First-principles data

Q: What does r2SCAN+rVV10 give for the reaction O-[C3H9Si]* + MoOF4 → O-MoOF3* + [C3H9Si]F at a full inhibitor layer of (dimethylamino)trimethylsilane (bound by SiMe3(NMe2) + H* → SiC3H9* + C2H7N; 2.8 per nm²) on a-SiO2 with a surface OH coverage of 4.1 per nm² (lateral cell area: 1.45 nm²) (remark: not checked against measurements; an unconfirmed saddle; one patch of a glass that a learned potential made; the slab has a lower form)?
A: The TS energy relative to separated reactants is 0.55 eV and the activation barrier from the adsorbed state is 1.06 eV.

Task: estimate the r2SCAN result for an In atom (bonded to 6 O; 3.14 Å from the defect) at interstitial H (charge +1; as a hydroxyl; nearest metals Ga at 2.3 Å, Zn at 2.6 Å, Zn at 2.7 Å, Ga at 2.9 Å and In at 3.1 Å) in low-density amorphous InGaZnO4 (5.53 g/cm³) (remark: not checked against measurements; a learned potential made the glass; without the cell's charged background, about 0.2 eV higher per unit of positive charge; with the core hole its sign may differ).
Answer: initial-state In 1s core-level shift (CLS) from the mean In binding energy in the defect-free film 0.17 eV and initial-state In 1s core-level binding energy shift relative to the same atom in the defect-free structure 0.08 eV

Task: estimate the a mean-field microkinetic model on RPBE//rev-vdW-DF2 (worse than guessing on published processes) result for thermal ALD of CoSi2 on Si-terminated CoSi2(111) from Co(iPr-dad)2, then Si2Cl6, then H2 (doses: 10 Pa for 2 s then 100 Pa for 10 s then 100 Pa for 10 s, with 5 s purges, iPr-dad: 1,4-diisopropyl-1,4-diazabutadiene) (remark: this model missed its lab check; growth from the precursor alone may be false; the model has no sink for the precursor's carbon, so any that stays limits growth; some by-products' volatility is assumed; no growth of CoSi2; that may be false, as this functional puts deposition too far uphill).
Answer: net growth per cycle of cobalt at a deposition temperature of 100 °C 0.00 atoms/nm², net growth per cycle of silicon at a deposition temperature of 100 °C 0.00 atoms/nm², net growth per cycle of cobalt at a deposition temperature of 200 °C 0.00 atoms/nm², net growth per cycle of silicon at a deposition temperature of 200 °C 0.00 atoms/nm², net growth per cycle of cobalt at a deposition temperature of 300 °C 0.00 atoms/nm² and net growth per cycle of silicon at a deposition temperature of 300 °C 0.00 atoms/nm²

Task: estimate the CCSD(T)//ωB97X-D3(BJ) result for the protonolysis reaction NbF5(g) + HCl(g) → NbClF4(g) + HF(g) (remark: the same calculation in ωB97M-V missed its lab check on activation energies; the saddle lies below the separated products; its basis overbinds saddles with such heavy atoms, so the barrier is probably too low).
Answer: activation enthalpy at 298 K relative to the separated reactants on the singlet surface 25.4 kJ mol⁻¹

Q: What does CCSD(T)//ωB97X-D3(BJ) give for gas-phase silyl group transfer between SnCl4 and SiH4 producing Sn(SiH3)Cl3 and HCl (remark: not checked against measurements; its basis overbinds saddles with such heavy atoms, so the barrier is probably too low)?
A: The activation enthalpy at 298 K relative to the separated reactants on the singlet surface is 205.2 kJ mol⁻¹.

Q: What does r2SCAN give for a Na substitutional on Zn in wurtzite ZnO (P63mc) (charge -1, atom: Zn with 4 O at 1.91 to 1.99 Å, 3.2 Å from the defect)?
A: The ground-state q_Bader(Zn) is 1.27 e and the Zn Bader charge variation ΔQ with respect to the perfect lattice is 0.00 e.

Task: estimate the r2SCAN+rVV10//rev-vdW-DF2 result for the H-transfer step from adsorbed CHOH to the Ir(111) surface, CHOH* → HCO* + H* (remark: the same calculation in rev-vdW-DF2 missed its lab check).
Answer: Ea from the adsorbed reactant 0.44 eV

Q: What does ωB97M-V//r2SCAN+rVV10 give for the reaction H* → H(g) (desorption of a radical) at a surface Si atom on H-covered 3C-SiC(001)-2×1 (1.52 nm² slab cell) (remark: not checked against measurements)?
A: The energy change on desorption is 3.97 eV.